Pb2AlNbO6 (space group P4/mmm) by PBEsol -> lowest zone-center optical phonon frequency (negative if imaginary) -89.55 cm-1
ordered Mg0.5Zn0.5Se (space group P3m1) by PBEsol -> lowest zone-center optical phonon frequency (negative if imaginary) 22.59 cm-1, mean electronic dielectric constant ε∞ 5.953, zero-frequency electronic refractive index (directional average) 2.440